First-principles data

| compound | symmetry | theory | rigidity modulus [GPa] | Young's modulus (Y) [GPa] |
|---|---|---|---|---|
| rhombohedral Li5SnGe | #160 | PBEsol | 27 | 64 |
| BeAl2Se4 | I-4 | r2SCAN+rVV10 | 34 | 85 |